- Zn4MnTe4Se (space group I-4): r2SCAN+rVV10 theoretical E_gap 1.93 eV
- Ba2In2Sr (space group P4/mbm): DFT-r2SCAN theoretical E_gap 0.00 eV
- Ca4Te5Y (space group I4/mmm): r2SCAN+rVV10 theoretical E_gap 0.00 eV
- MnZn5 (space group Cm): DFT-r2SCAN theoretical E_gap 0.00 eV